Calculated properties

Within scalar-relativistic r2SCAN, an isolated Na⁰–Ta⁰ atom pair (putative electronic ground state) is found to have an energy of the highest occupied orbital at an internuclear distance of 0.6 Å of -3.58 eV, an energy of the highest occupied orbital at an internuclear distance of 0.7 Å of -4.37 eV, an energy of the highest occupied orbital at an internuclear distance of 0.8 Å of -4.82 eV, an energy of the highest occupied orbital at an internuclear distance of 0.9 Å of -3.86 eV, an energy of the highest occupied orbital at an internuclear distance of 1 Å of -3.18 eV and an energy of the highest occupied orbital at an internuclear distance of 1.1 Å of -2.77 eV.
One CH4 molecule in hydrogen-free a-SiOC containing 9 at.% carbon (Si42C10O64 cell) (lowest-energy solute site in one amorphous cell, centred 3.34 Å from the nearest atom of the solute-free host, minimum solute–host separation r(H–O) = 2.77 Å) was studied in r2SCAN on r2SCAN+rVV10 geometries (remark: not checked against measurements; the glass is a bond-switching model), where its energy of solution from the gas phase (negative if energetically favourable) equals -0.10 eV.
An O atom (bonded to 2 In and 1 Ga; to 1 In and 1 Ga without the defect; 3.77 Å from the defect) at an O vacancy holding two H (charge +2; as one H on metal and a hydroxyl; the missing O was bonded to 3 In and 1 Zn; nearest metals In at 2.0 Å, Zn at 2.1 Å, In at 2.3 Å, In at 2.7 Å and Ga at 3.1 Å) in amorphous In-Ga-Zn-O (In:Ga:Zn = 4:2:3) was studied in r²SCAN (remark: not checked against measurements; a learned potential made the glass; without the cell's charged background, about 0.2 eV higher per unit of positive charge; with the core hole its sign may differ), where its initial-state O 1s binding energy relative to the average for oxygen in the defect-free film equals -0.52 eV and its change in the atom's initial-state O 1s binding energy on introducing the defect equals 0.77 eV.
Within r²SCAN, S→Al substitution (S in place of Al) at the Σ3 (112)[1-10] symmetric tilt GB in CsCl-structure NiAl (Al substitutional site, 1.3 Å off the boundary plane, 1 solute/0.80 nm²) (remark: not checked against measurements) is found to have a ΔE_seg from a substitutional site in bulk NiAl (negative = attractive) of -0.82 eV.
Within HSE06, Pt(i) in rhombohedral LaAlO3 (#167) (each chemical potential set to the energy per atom of the pure element) (remark: a lower state may be missing; a hybrid suits this metal reservoir poorly; not checked against measurements) is found to have a defect formation enthalpy with the Fermi energy at midgap of 7.04 eV, a favored charge state for the Fermi level at the gap center of 2 e, a formation energy at the VBM for charge state +2 of 1.62 eV and a formation energy at the VBM for charge state 0 of 8.78 eV.
Within RPBE//rev-vdW-DF2, the reaction Al(N(CH3)2)2(CH3)* → Al(N(CH3)2)(CH3)* + N(CH3)2* on Al-terminated γ-TiAl(110) (remark: this method puts whole depositions too far uphill) is found to have a ΔE_rxn (species adsorbed separately) of 0.00 eV.
Within r2SCAN + Boltzmann transport with a constant relaxation time, Ba3Al2Ge2 (#71) (r2SCAN-relaxed structure, a < b < c) (remark: this method missed its lab check on Hall coefficients for a constant mean free path; a component's sign depends on the scattering that is assumed; so anisotropic that a polycrystal's value can lie far from the mean) is found to have an ordinary R_H (B ∥ a, B → 0, 295 K) of 45.5 ×10⁻¹⁰ m³/C, a 295 K ordinary Hall coeff. (low field, B along b, − for electrons, + for holes) of -6.49 ×10⁻¹⁰ m³/C, a 295 K low-field ordinary Hall coefficient (B along c, electrons negative, holes positive) of 3.62 ×10⁻¹⁰ m³/C and a 295 K ordinary Hall coeff. (low field, avg. over directions, − for electrons, + for holes) of 14.2 ×10⁻¹⁰ m³/C.
Within r2SCAN + SOC + Boltzmann transport with a constant relaxation time, CsGa7 (R-3m) (r2SCAN structure) (remark: the same calculation in r2SCAN missed its lab check on Hall coefficients for a constant mean free path; a component's sign depends on the scattering that is assumed; so anisotropic that a polycrystal's value can lie far from the mean) is found to have an ordinary R_H (B ∥ a, B → 0, 295 K) of -43.5 ×10⁻¹⁰ m³/C, a 295 K low-field ordinary Hall coefficient (B along c, electrons negative, holes positive) of 22.3 ×10⁻¹⁰ m³/C and a 295 K ordinary Hall coeff. (low field, avg. over directions, − for electrons, + for holes) of -21.5 ×10⁻¹⁰ m³/C.
Within RPBE//r2SCAN+rVV10, the reaction S(g) → S(surface) on S-covered Ni(111) at a coverage of 4.8 S atoms/nm², starting from the clean surface (in-plane supercell area: 0.62 nm2) (remark: r2SCAN+rVV10 missed its lab check; its electronic state is in doubt) is found to have a mean ΔE_rxn from zero up to this coverage of -4.55 eV.
gaseous IrO2Br2⁺ (singlet, cation of: dibromodioxoiridium) was studied in PBE0-D3(BJ)//ωB97X-D3(BJ), where its S–T gap E_triplet − E_singlet (without ZPVE) equals 0.27 eV.
Vac(Zr) in ordered Hf0.5Zr0.5O2 (#7) (polar orthorhombic phase, Hf and Zr in alternate (001) planes, charge -2, atom: O with 1 O at 1.49 Å and 1 Hf at 2.12 Å, 1.7 Å from the defect) was studied in r2SCAN ΔSCF (remark: such values missed their lab check), where its ΔE_B(O 1s) relative to the same site in the perfect lattice equals 1.19 eV, its O 1s binding energy minus its site-averaged value in the defect-free lattice equals 0.97 eV, its initial-state contribution to the O 1s core-level shift relative to the same site in the perfect crystal equals 0.96 eV and its core-hole screening component of the oxygen 1s XPS chemical shift vs. the same crystallographic site in the defect-free crystal equals 0.23 eV.
Within HSE06 on r2SCAN+rVV10 geometries, a vacuum-separated ZrO2 (101) slab containing 6 cation planes and constructed from the non-centrosymmetric orthorhombic structure (space group Pca2_1) (polar along c, added OH⁻/H⁺ ion pairs at 1 per 37 Å² cell, anion on the positive face and cation on the negative) (remark: not checked against measurements; sensitive to the arrangement of H; the k-mesh can miss a band edge) is found to have a bulk-referenced electron affinity (positive polarization face) of 1.45 eV and an electron affinity (EA) based on the bulk conduction band edge, on the face with negative polarisation charge of 1.42 eV.
Within r²SCAN, the Σ99 (771)[1-10] symmetric tilt grain boundary in fcc Al (remark: this method missed its lab check) is found to have a γ_GB of 0.451 J/m^2 and an excess volume per unit area of 0.27 angstrom.
Within r²SCAN, V_O with added F near the a-HfO2/a-InGaZnO4 interface (a-HfO2 side of interface 1, d = 1.1 Å) (remark: one site in one model; includes a wider rearrangement of the stack; not checked against measurements) is found to have a binding energy with respect to atomic F (positive = exothermic binding), q = +1 → +1 of 7.55 eV.
the reaction SiH2Cl2* → SiH2Cl* + Cl* on Si-terminated ZrSi2(021) (axes c < a < b) was studied in harmonic transition-state theory on RPBE//rev-vdW-DF2 (remark: DFT didn't follow the whole path; the reactant is unbound in this method, so this means little), where its log10(k_1/s⁻¹), forward step, T = 200 °C equals 9.4, its log10(k_1/s⁻¹), forward step, T = 300 °C equals 9.9 and its log10(k_1/s⁻¹), forward step, T = 400 °C equals 10.2.
Within r2SCAN+rVV10 on rescaled r2SCAN geometries, F(i) in Mo3Si (#223) (energetically most favorable site, gaseous F2 as the F reservoir) (remark: not checked against measurements) is found to have a solution energy E_sol excluding zero-point energy of 1.92 eV and an impurity solution energy after r2SCAN zero-point correction of 1.96 eV.
Within HSE06 on r2SCAN geometries, a Ga atom (bonded to 4 O; to 5 O without the defect; 2.31 Å from the defect) at interstitial H (charge -1; as a hydroxyl; nearest metals Ga at 2.3 Å, Zn at 2.5 Å, Zn at 2.6 Å, In at 3.0 Å and Zn at 3.1 Å) in a-InGaZnO4 obtained at a quenching rate of 3 K ps⁻¹ (remark: such values missed their lab check; a learned potential made the glass; it may ionize in a larger cell; metals trap two of the electrons, and in HSE06 such forms are almost never as stable as charge +1) is found to have a C_Q(⁷¹Ga) of 4.4 MHz.
Within PBE0-D3(BJ), the gas-phase reaction AsMe2(OiPr) → AsMe2 + OiPr is found to have a d(As-O) to the leaving ligand in the reactant of 1.805 angstrom, an overall Wiberg-Mayer bond order between the leaving ligand and the rest of the complex of 0.80, a relaxed stretching force constant of the bond being broken of 326 N/m, a net charge on the dissociating ligand in the undissociated reactant from Bader analysis of -0.61 e and a D_e to unrelaxed fragments of 307 kJ mol⁻¹.
The etch step *AlCl + *OH + HF(g) + HF(g) → *AlCl-F + HF(g) + H2O(g) (HF turning OH into H2O, with a second HF as the proton's relay) on surface-chlorinated α-Al2O3(0001) with terminal Cl and bridging OH coverages of 5.1 and 5.1 nm⁻², respectively (lateral cell size: 1.37 nm²) was studied in r2SCAN+rVV10, where its highest occupied energy level of the slab relative to vacuum after the reaction step and removal of any gaseous product equals -8.79 eV, its bottom of the slab's unoccupied states relative to vacuum at the end of the step, with any evolved gas removed equals -2.85 eV and its change in supercell dipole along the outward surface normal, from the pre-reaction surface to the post-reaction surface free of gaseous products equals -0.04 e Å.
NaTaO3 with the perovskite structure (film orientation (001), biaxial strain -1%, space group Pnma (No. 62), pseudocubic frame with a ≤ b) was studied in LDA (remark: the same calculation in r2SCAN+rVV10 missed its lab check; r2SCAN+rVV10 missed a lab check of how strain shifts anatase's soft mode; the soft mode is very sensitive to the pseudopotentials), where its soft TO mode frequency for E ∥ a equals 99 cm⁻¹, its soft TO mode frequency for E ∥ b equals 99 cm⁻¹, its soft-mode frequency along the c axis equals 66 cm⁻¹, its soft-mode share of the a-axis lattice permittivity equals 0.31, its relative weight of the soft mode in the phonon part of the permittivity (E ∥ b) equals 0.31 and its proportion of the ionic dielectric response along c arising from the soft phonon equals 0.22.
An In atom (bonded to 5 O; 3.86 Å from the defect) at an O vacancy (charge +2; the missing O was bonded to 2 In, 1 Ga and 1 Zn; nearest metals Ga at 2.1 Å, Zn at 2.4 Å, In at 2.4 Å, In at 2.6 Å and Ga at 3.2 Å) in amorphous In-Ga-Zn-O (In:Ga:Zn = 2:1:2) was studied in r²SCAN (remark: such values missed their lab check, which had only other elements; a learned potential made the glass), where its ¹¹⁵In quadrupolar coupling constant C_Q equals -317 MHz and its electric-field-gradient (EFG) asymmetry η equals 0.19.
an adlayer of atomic N on Co/Si-terminated CoSi(100) (1.17 nm² cell) was studied in optB88-vdW//rev-vdW-DF2 (remark: not checked against measurements; the surface itself rearranges; lies above a mixture of thinner and denser layers in rev-vdW-DF2), where its mean reaction energy per adsorbate for forming the adlayer from N2(g), at 6.8 nm⁻² equals 0.15 eV and its mean reaction energy per adsorbate for forming the adlayer from N2(g), at 8.5 nm⁻² equals 0.05 eV.
HCN(ads) → CH(ads) + N(ads) on Al3Sc(111) with mixed Al/Sc termination was studied in optB88-vdW//rev-vdW-DF2 (remark: the same calculation in rev-vdW-DF2 missed its lab check), where its forward barrier E_a,fwd, referenced to the adsorbed reactant equals 0.53 eV and its saddle-point energy with respect to the gaseous reactant equals -1.28 eV.
The reaction Ru(EtCp)2 → C14H17Ru* + H* (by C-H scission; Ru(EtCp)2 = bis(ethylcyclopentadienyl)ruthenium) at a full inhibitor layer of acetylacetone (enol) (bound by Hacac → C5H7O2* + ½ H2; 2.7 per nm²), less one molecule per cell, on bare Cu(111) surface (1.48 nm² periodic slab model) was studied in rev-vdW-DF2//r2SCAN+rVV10 (remark: not checked against measurements; the inhibitors move aside, over an unknown barrier), where its apparent barrier (transition state vs. separated reactants) equals 1.25 eV, its reaction barrier from the adsorbed state equals 2.03 eV, its transition-state destabilization by the inhibitor (positive if raised), inhibited minus uninhibited surface at their respective best sites equals 0.91 eV and its final-state energy with products adsorbed, relative to reactants at infinite separation equals 0.75 eV.
A surface Ti atom (bonded to 5 N, and to N of the adsorbate; level with the adsorbate-free surface's top heavy atom; one of 3 alike) beside reacted Sn(NMe2)4 (split into C6H18N3Sn (on Ti) and C2H6N (on Ti)) on bare TiN(100) (coverage 0.86 per nm²) was studied in r2SCAN ΔSCF on r2SCAN+rVV10 geometries (remark: its lab check passed, but had no case like this; its calibration, in a metal, may not carry over; other products may be lower), where its Ti 2p3/2 core-electron binding energy (CEBE) from E_F on a scale anchored to one measured line equals 455.07 eV.
The reaction O(surface) + 1/2 S2(g) → S(surface) + 1/2 O2(g) on initially bare bixbyite In2O3(111), after replacing 1.7 O per nm² by S (in-plane supercell area: 1.78 nm2) was studied in RPBE//r2SCAN+rVV10 (remark: not checked against measurements), where its mean ΔE_rxn from zero up to this coverage equals 0.49 eV.
Within PBE0-D3(BJ), gaseous GeH4 is found to have a Ge-H bond distance, center to ligand of 1.525 angstrom, a central Ge atomic charge from intrinsic atomic orbitals of 0.33 e and a QTAIM atomic charge q(Ge) at the central atom of 1.37 e.
one Si atom on free-standing graphene with a divacancy was studied in rev-vdW-DF2 on r2SCAN+rVV10 geometries (remark: r2SCAN+rVV10 missed the one such barrier measured; partly strain, at r2SCAN+rVV10's lattice constant), where its E_TS for permeation (relative to the free atom) equals -2.55 eV.
gaseous InMeF(dmp)⁺ (doublet, cation of: (3-dimethylaminopropyl)fluoro(methyl)indium) was studied in ωB97X-D3(BJ), where its zero-point energy equals 5.608 eV.
Within LAK on r2SCAN geometries, an O atom (bonded to 1 In and 2 Ga; 1.57 Å from the defect) at interstitial H (charge +1; as a hydroxyl; nearest metals Ga at 2.5 Å, Ga at 2.5 Å, In at 2.6 Å, Ga at 2.9 Å and Ga at 3.3 Å) in amorphous In-Ga-Zn-O (In:Ga:Zn = 1:2:1) (remark: such values missed their lab check; a learned potential made the glass; the sign means little, as η is near 1) is found to have a C_Q (e²qQ/h) of ¹⁷O of 2.88 MHz.
gaseous IrCl(NH2) (name: amidochloroiridium) was studied in ωB97X-D3(BJ) (remark: a ground state's spin is unsure), where its q_Hirshfeld(Ir) equals 0.17 e, its q_Hirshfeld(Cl) equals -0.21 e, its net charge on the amido ligand from Hirshfeld population analysis equals 0.04 e, its Hirshfeld N_α − N_β for the Ir atom equals 1.00, its Hirshfeld N_α − N_β for the Cl atom equals 0.03 and its Hirshfeld spin density on the amido ligand equals -0.03.
Ag(i) in monoclinic HfO2 (#14) (total spin moment of 1 μB in the 0 charge state and 0 μB in the -1 charge state) was studied in r²SCAN (remark: one charge is never the lowest (negative U); the host also self-traps holes; such values missed their lab check), where its full width at half maximum of the emission band at 0 K for hole capture at charge -1 equals 0.47 eV.